First-principles data

Task: estimate the SevenNet-l3i5 (machine-learned potential) result for monoclinic AlGa<sub>2</sub>In<sub>2</sub>P<sub>5</sub> (Cm).
Answer: shear modulus (Hill average) 37.42 GPa and Young's modulus (Hill average) 93.90 GPa

Task: estimate the DFT-PBEsol result for the (010) surface of TiAl2 (Cmmm) (18.1 Å film).
Answer: density of states within about 0.2 eV of the Fermi level 0.461 states/eV per atom

Task: estimate the PET-OMat-S (machine-learned potential) result for hexagonal ordered Ta<sub>0.5</sub>Nb<sub>0.5</sub>C (P-6m2).
Answer: elastic constant C44 59.73 GPa

Q: What does DFT-PBEsol give for a sheet of B6C3SeS2?
A: The hole mass (harmonic mean over directions) is 0.388 m_e and the highest zone-centre vibration of the computed cell is 1005 cm⁻¹.

Task: estimate the PET-OMat-S+D3(BJ) (machine-learned potential) result for a neutral phosphorus-on-arsenic antisite (P<sub>As</sub>) (site 2 of 5) in triclinic AlAs<sub>5</sub>In<sub>5</sub>P (P1) (24-atom simulation cell, with respect to the elemental phases).
Answer: formation energy -0.06 eV

Task: estimate the DFT-PBEsol result for a 2D sheet of Te<sub>4</sub>TiV.
Answer: density of states within about 0.4 eV of the Fermi level 0.654 states/eV per atom, spin polarisation near the Fermi level 25.28 % and largest spin moment on one atom 1.152 μB

Task: estimate the DFT-PBEsol result for tetragonal CoMo (101) (P4/mmm) (thickness t = 8.5 Å).
Answer: mean distance to the nearest neighbour 2.501 Å, distance between the film's outermost nuclei 6.250 Å and shortest distance between two atoms 2.481 Å

Task: estimate the MACE-MPA-0 (machine-learned potential) result for a neutral C vacancy in HfZrCN (R3m) (28-atom cell, from the pure elements).
Answer: formation energy 1.95 eV

Task: estimate the MACE-MPA-0 (machine-learned potential) result for orthorhombic Co<sub>4</sub>Rh (Immm).
Answer: bulk modulus 210 GPa

Task: estimate the DFT-PBE result for a (100) slab of costibite (CoSSb) (thickness t = 9.0 Å).
Answer: density of states within about 0.2 eV of the Fermi level 0.760 states/eV per atom

Q: What does DFT-PBE give for a neutral Si vacancy in alpha-ThSi2-type LaSi2 (I41/amd) (30-atom cell, La-rich) (remark: doubtful: it includes the strain energy of another functional's geometry)?
A: The formation energy is -0.72 eV.

Task: estimate the SevenNet-l3i5 (machine-learned potential) result for trigonal Ge<sub>2</sub>SiSn<sub>3</sub> (P3m1).
Answer: volume 28.8 Å³ per atom

Task: estimate the DFT (LDA) result for cubic CeLaMg<sub>2</sub> (110) (Fm-3m) (thickness t = 5.4 Å).
Answer: work function 3.59 eV

Task: estimate the DFT-r2SCAN result for Sn2Ge2Te3Se (Cm).
Answer: mean distance from Te to its 6 nearest neighbours 3.129 Å and mean distance from Se to its 6 nearest neighbours 3.035 Å

Q: What does DFT-PBE give for orthorhombic Hf<sub>2</sub>MgO<sub>5</sub> (Cmcm)?
A: The lowest optical phonon at the zone centre (negative if imaginary) is 63.53 cm⁻¹.

Task: estimate the DFT-PBE result for trigonal Au<sub>2</sub>Cu<sub>9</sub>Pt (P-3m1).
Answer: density of states within about 0.4 eV of the Fermi level 0.256 states/eV per atom

Q: What does Stillinger-Weber (force field) give for monoclinic Hg<sub>3</sub>S<sub>2</sub>Se (010) (Cm) (thickness t = 6.3 Å)?
A: The surface energy is 0.60 J/m².

Q: What does DFT-PBE give for the (10-10) surface of HfZrC2 (R-3m) (5.7 Å film)?
A: The surface energy is 3.69 J/m².

Task: estimate the PBE+D3(BJ) result for a 2D sheet of rhombohedral ordered GaTe<sub>0.5</sub>Se<sub>0.5</sub> (R3m) (4-layer).
Answer: mean distance to the nearest neighbour 2.518 Å, height between the outermost atoms 29.17 Å and mean spacing of the layers 8.085 Å

Task: estimate the DFT-r2SCAN result for tetragonal Ba<sub>2</sub>CeO<sub>6</sub>Sn (P4/mmm).
Answer: volume 15.8 Å³ per atom

Task: estimate the DFT-PBEsol result for hexagonal ordered Sn<sub>0.25</sub>Si<sub>0.25</sub>Ge<sub>0.5</sub> (10-10) (P6<sub>3</sub>mc) (d<sub>slab</sub> = 3.6 Å, hydrogen termination).
Answer: distance between the film's outermost nuclei other than H 2.333 Å and shortest distance between two atoms other than H 2.403 Å

Task: estimate the DFT (LDA) result for a silver substitutional on magnesium (Ag<sub>Mg</sub>) in cubic GeMg<sub>2</sub> (1 out of 32) (remark: doubtful: it includes the strain energy of another functional's geometry).
Answer: substitution energy 0.74 eV

Q: What does LAK give for monoclinic Ag<sub>3</sub>Se<sub>2</sub>Tl (C2/m)?
A: The theoretical band gap is 0.92 eV.

Q: What does DFT-PBEsol give for a (001) thin film of CoRuSi<sub>2</sub> (thickness ≈ 9 Å, Ni substituted for the outermost Ru)?
A: The density of states within about 0.2 eV of the Fermi level is 0.689 states/eV per atom.

Q: What does DFT-PBE give for As substituting for Si in PdNiGeSi (Pmn21) (1 in 8)?
A: The density of states within about 0.4 eV of the Fermi level is 0.338 states/eV per atom.

Task: estimate the RPBE result for a cadmium substitutional on aluminum (Cd<sub>Al</sub>) in monoclinic ordered Sc<sub>0.5</sub>Al<sub>0.5</sub>N (C2/m) (+1% biaxial strain in the (11-20) plane (cubic {110}), 11.1% Cd substitution) (remark: doubtful).
Answer: net spin moment of the cell 0.370 μB and largest spin moment on one atom 0.085 μB

Task: estimate the DFT-PBEsol result for Cs4Sn3PbCl12 (Im-3m) (remark: doubtful: the cell and its end members may not have kept one structure).
Answer: energy of mixing from CsPbCl3 and CsSnCl3 in the Pm-3m structure 0.878 meV/atom

Task: estimate the DFT-r2SCAN result for orthorhombic B<sub>2</sub>CoFe<sub>3</sub> (110) (Fmm2) (thickness t = 5.3 Å) (remark: doubtful: it includes the strain energy of another functional's geometry).
Answer: surface energy 2.63 J/m²

Q: What does rVV10 give for a 2D sheet of monoclinic AlB<sub>3</sub>P<sub>4</sub> (C2/m) (2-layer)?
A: The mean distance to the nearest neighbour is 1.938 Å, the height between the outermost atoms is 10.81 Å and the mean spacing of the layers is 7.194 Å.

Q: What does DFT-PBE give for tetragonal ordered Na<sub>0.5</sub>Li<sub>0.5</sub>H (P4/mmm) (remark: doubtful: the cell and its end members may not have kept one structure)?
A: The energy of mixing from NaH and LiH in the Fm-3m structure is 66.50 meV/atom.

Task: estimate the DFT-HSE06 result for a (10-10) thin film of STi (~8 Å thick) (remark: doubtful: this k-mesh is coarse for a metal).
Answer: work function 3.78 eV

Task: estimate the DFT-r2SCAN result for the (100) surface of HfO2 (Pca21) (10.5 Å film).
Answer: ionization potential 7.40 eV